{"formula": "second intermediate in the aqueous cleavage of the Ge-O bond of Ge(OH)3-OSiH3 (a cluster model of SiGe's oxide) by acid hydrolysis with H3O⁺", "case": "6 further explicit waters, etchant at 1 mol/L, associative path; at this point: adduct", "xc": "B3LYP-D4/C-PCM", "Ge-O distance (bond to the leaving group) [Å]": 2.004}